Simulation summary

aqueous cleavage of the Si-C bond of Si(OH)2-CH2 in the ring Si(OH)2CH2(SiH2CH2)2 (a cluster model of SiC or SiCO) by F⁻, extra explicit waters: 3, etchant: 1 M, mechanism: associative
functional: ωB97M-V/SMD//B3LYP-D4
remark: this method missed its lab check
electronic energy of the reactant complex relative to the separated reactants: -50.6 kJ/mol
electronic energy of the first transition state relative to the separated reactants (Si-F forms): -5.0 kJ/mol
electronic energy of the intermediate relative to the separated reactants (adduct): -17.0 kJ/mol
electronic energy of the second transition state relative to the separated reactants (Si-C breaks and H transfer): 78.2 kJ/mol
electronic energy of the product complex relative to the separated reactants: -120.6 kJ/mol

Al$_{3}$Ta (tantalum trialuminide) in I4/mmm, (103) face, outer planes as cut: Ta/Al/Al/Al at depths of 0.0/0.6/1.1/1.7 Å, axes: 3.8 × 3.8 × 8.6 Å
functional: rev-vdW-DF2
remark: not checked against measurements
work function: 4.05 eV
expt.: Al3Ta (phase not stated): work function 3 eV (1500 K, approximate)

c-indium(III) oxide, pair made of a titanium dopant on an indium site and an oxygen interstitial, lowest-energy configuration for each charge state
functional: DD-r2SCAN
remark: not checked against measurements
transition level above valence band (+2/+1): 0.85 eV
pressure coefficient of the transition level's height above the valence band (+2/+1): -22 meV/GPa
pressure coefficient of the transition level's depth below the conduction band (+2/+1): 58 meV/GPa

amorphous In-Zn-O with In:Zn = 1:1, In atom (bonded to 6 O; 2.30 Å from the defect) at an O vacancy holding one H (charge +1; as H on metal; the missing O was bonded to 3 In and 1 Zn; nearest metals In at 2.0 Å, In at 2.3 Å, In at 2.5 Å, Zn at 2.6 Å and Zn at 2.6 Å)
functional: r²SCAN
remark: such values missed their lab check, which had only other elements; a learned potential made the glass; the sign means little, as η is near 1
quadrupole coupling C_Q of ¹¹⁵In: 152 MHz
field-gradient asymmetry η: 0.97

bare (110) face of tungsten, inhibitor layer of hexamethyldisilazane (bound by SiMe3(NHSiMe3) → Si2C6H18N* + ½ H2), in-plane cell area 1.48 nm²
functional: rev-vdW-DF2//r2SCAN+rVV10
remark: r2SCAN+rVV10 missed its lab check on layers' densities and losses; a molecule has in effect broken
saturation coverage (until sites run out or further molecules gain over 0.9 eV less than the first): 2.0 molecules per nm²

the gas-phase ion-pair formation e⁻ + Zn(OH)(Me-amd) → Zn(Me-amd)⁺ + OH⁻ + e⁻, Me-amd: N,N'-dimethylacetamidinato
functional: r2SCAN-D4//ωB97X-D3(BJ)
remark: not checked against measurements
thermochemical threshold energy at 0 K: 9.16 eV

amorphous HfO2 with 6.7 OH per nm², reaction [C6H5N]H* + Hf(NMe2)4 → [C6H5N]Hf(NMe2)3* + HNMe2 (Hf(NMe2)4 = tetrakis(dimethylamido)hafnium) at a full inhibitor layer of aniline (bound by aniline + OH* → C6H6N* + H2O; 4.2 per nm²), less one molecule per cell,, 1.19 nm² cell
functional: HSE06-D3(BJ)//r2SCAN+rVV10
remark: not checked against measurements; one patch of a glass that a learned potential made
transition-state energy (relative to the separated reactants): 0.45 eV
activation barrier (from the adsorbed state): 1.46 eV
reaction energy (from the separated reactants to the adsorbed products): 0.04 eV
reaction energy (from the separated reactants to the separated products): -0.16 eV

adsorbate-free Ru (0001) facet, C atom (in C4H10NSi; bonded to 3 H and C) of reacted SiH3(NEt2) (split into C4H10NSi (on Ru) and 3 × H (on Ru)), surface coverage 0.99 nm⁻²
functional: r2SCAN on r2SCAN+rVV10 geometries
remark: other products may be lower; the hole is probably overscreened in this small cell; a charge-transfer final state, so the main line may lie higher
Bader charge of C (with the core hole, counting its charge): -1.11 e
adsorbate's gain of Bader electrons with the core hole (which overstates the charge transfer): 0.64

amorphous fluorinated silicon oxide (SiOF) with 7 at.% fluorine (simulation cell Si$_{36}$F$_{8}$O$_{68}$), reaction Si-F + HCl → Si-Cl + HF of one molecule with one Si-F bond, at one 1.58 Å bond picked for a low transition state, with the attacked Si bonded to F at 1.58, O at 1.61, O at 1.61 and O at 1.61 Å, and the leaving F to 1 Si, at the transition state
functional: r2SCAN+rVV10
remark: the glass is a bond-switching model
imaginary wavenumber with the rest of the glass held still: 361 cm-1
distance from the attacked Si to the leaving F: 1.86 Å
distance from the attacked Si to the molecule's Cl: 2.38 Å
distance from the molecule's Cl to the transferred H: 1.58 Å
distance from the leaving F to the transferred H: 1.12 Å

the gas-phase reaction CH3C(O)CHO → OCHCO + CH3
functional: RPBE//PBE0-D3(BJ)
remark: not checked against measurements
reaction enthalpy at 298 K: 285.8 kJ/mol

GaN(0001) surface with spectator H adatoms away from the reaction site, reaction H2(g) + Cl* → H* + HCl(g) (exchange with a surface group; the molecule's H atom bonds to the surface group's Cl atom, and the rest of the molecule stays on the surface) at a surface Ga atom, fractional H surface coverage 0.75, Ga-H at a neighbouring site, slab supercell with 1.05 nm² surface area per side
functional: ωB97M-V//r2SCAN+rVV10
remark: not checked against measurements
adsorption energy before reaction (negative if bound): -0.31 eV
reaction energy (from the separated reactants to the separated products): 1.14 eV

[Mg(H$_{2}$O)$_{6}$]²⁺ + C$_{3}$H$_{2}$O$_{4}$²⁻ = [Mg(C$_{3}$H$_{2}$O$_{4}$)(H$_{2}$O)$_{4}$] + 2 H$_{2}$O (aqueous), ligand, in any protonation state: malonate
functional: ωB97M-V/SMD//B3LYP-D4 with 12 explicit outer waters
remark: this method missed its lab check; the method's mean absolute error on like measurements is 1.8 log units
log10 of the binding constant at 25 °C: 3.7
standard Gibbs energy of reaction at 25 °C: -21.3 kJ/mol

SF4 adsorbed on Si(100)-(2×1), with one Cl on each dimer atom, coverage 0.85 per nm², reacted: split into SF2 (unbound) and 2 × F (on Si), 2 S-F bonds opened
functional: rev-vdW-DF2//r2SCAN+rVV10
remark: not checked against measurements; other products may be lower
reactive adsorption energy from the gas (negative if exothermic): -2.35 eV

low-density amorphous InGaZnO$_{4}$ (4.75 g/cm³), O atom (neighbours Zn at 1.96 Å (which has 4 O), Zn at 2.02 Å (4 O), In at 2.12 Å (3 O), Zn at 2.13 Å (4 O); 3.42 Å from the defect) at an O vacancy (charge +1; the missing O was bonded to 1 In, 1 Ga and 1 Zn; nearest metals In at 1.8 Å, Zn at 2.0 Å, Ga at 2.8 Å, In at 3.6 Å and Zn at 4.0 Å)
functional: LAK on r2SCAN geometries
remark: a learned potential made the glass; this form is never the stable one in HSE06
net s spin on the atom (in its PAW sphere): 0.007 electrons
net p spin on the atom (in its PAW sphere): 0.099 electrons

dissociative electron capture by gaseous SiF(NH$_{2}$) to give Si(NH$_{2}$) + F⁻
functional: B2GP-PLYP-D3(BJ)//ωB97X-D3(BJ)
remark: not checked against measurements
thermochemical threshold energy at 0 K: 2.92 eV

gaseous InBr2I⁺, doublet, cation of: dibromoiodoindium
functional: ωB97X-D3(BJ)
zero-point energy: 0.059 eV

dissociation of adsorbed C$_{2}$H$_{6}$ into 2 adsorbed CH$_{3}$ on the Al/Rh-terminated RhAl(110) surface
functional: harmonic transition-state theory on optB88-vdW//rev-vdW-DF2
remark: the same calculation in rev-vdW-DF2 missed its lab check on barriers
log10 of the forward rate constant in s⁻¹ (200 °C): -13.9
log10 of the forward rate constant in s⁻¹ (300 °C): -9.5
log10 of the forward rate constant in s⁻¹ (400 °C): -6.4
log10 of the backward rate constant in s⁻¹ (300 °C, per site at unit coverages): -2.7
log10 of the reaction probability per collision from the gas (300 °C): -21.2

reaction in water of the HF$_{2}$⁻ anion with the silicon nitride model compound Si(NH$_{2}$)$_{2}$F-NHSiH$_{3}$ to break the Si–N bond, 1 further explicit water, etchant at 1 mol/L, associative path
functional: ωB97M-V/C-PCM//B3LYP-D4
remark: this method missed its lab check; with so few waters the separated reactants lie too high, so the etchant seems too reactive
Gibbs energy of the reactant complex relative to the separated reactants (25 °C): 27.6 kJ/mol
Gibbs energy of the first transition state relative to the separated reactants (Si-F forms and H transfer, 25 °C): 44.8 kJ/mol
Gibbs energy of the first intermediate relative to the separated reactants (adduct, 25 °C): 17.0 kJ/mol
Gibbs energy of the second intermediate relative to the separated reactants (adduct, 25 °C): -6.8 kJ/mol
Gibbs energy of the third transition state relative to the separated reactants (Si-F forms, 25 °C): 34.5 kJ/mol
Gibbs energy of the third intermediate relative to the separated reactants (adduct, 25 °C): -13.1 kJ/mol

the aqueous cleavage of the Si-O bond of Si(OSiH3)(OH)2-OSiH3 (a cluster model of SiO2) by HF2⁻ with NH4⁺, 3 further explicit waters, etchant at 1 mol/L, its parts already together, associative path
functional: LC-ωPBE-D3(BJ)/SMD//B3LYP-D4
remark: this method missed its lab check
Gibbs energy of the reactant complex relative to the separated reactants (25 °C): 15.4 kJ/mol
Gibbs energy of the first transition state relative to the separated reactants (Si-F forms, 25 °C): 60.1 kJ/mol
Gibbs energy of the first intermediate relative to the separated reactants (adduct, 25 °C): 34.2 kJ/mol
Gibbs energy of the second intermediate relative to the separated reactants (adduct, 25 °C): 42.1 kJ/mol
Gibbs energy of the product complex relative to the separated reactants (25 °C): 24.0 kJ/mol

gas-phase reaction Si(iBu)(NMe2)3 → Si(NMe2)3 + iBu
functional: PBE0-D3(BJ)
bond dissociation enthalpy at 298 K: 352.9 kJ/mol
reaction entropy at 298 K and 1 bar: 226 J/(mol K)

Al8 Mo3 in C2/m, monocrystalline with (110) top facet, current flow along [1$\bar{1}$0], zero surface specularity
functional: r2SCAN + a Boltzmann size-effect model
remark: not checked against measurements; its bulk resistivity comes from a calculation that missed its lab check; it has a gap in HSE06, so may be no metal
square-wire resistivity at 295 K (5 nm wide): 1090 μΩ cm
square-wire resistivity at 295 K (10 nm wide): 682 μΩ cm
square-wire resistivity at 295 K (20 nm wide): 460 μΩ cm

bare Cu(111), reaction RuO4 → RuO4* (between the inhibitors) at a full inhibitor layer of benzotriazole (bound by benzotriazole → C6H4N3* + ½ H2; 4.7 per nm²), less one molecule per cell,, 1.48 nm² cell
functional: rev-vdW-DF2//r2SCAN+rVV10
remark: not checked against measurements; the adsorbed precursor is ionized, so this holds only at about one per cell; the inhibitors move aside, over an unknown barrier; the top may be a constrained point on the way into the layer
activation barrier (from the adsorbed state): 0.29 eV

amorphous Ga$_{2}$O$_{3}$, Ga atom (bonded to 6 O; to 5 O without the defect; 3.86 Å from the defect) at an O vacancy holding two H (charge 0; as two H on metals; the missing O was bonded to 3 Ga; nearest metals Ga at 1.7 Å, Ga at 1.9 Å, Ga at 2.1 Å, Ga at 2.9 Å and Ga at 3.2 Å)
functional: r²SCAN
remark: such values missed their lab check; a learned potential made the glass
quadrupole coupling C_Q of ⁷¹Ga: 29.2 MHz
field-gradient asymmetry η: 0.15

SiF(a) → F(a) + Si(a) on the TaSi$_{2}$(10$\bar{1}$2) surface terminated by Si
functional: rev-vdW-DF2
remark: not checked against measurements
reaction energy (each species adsorbed separately): 0.23 eV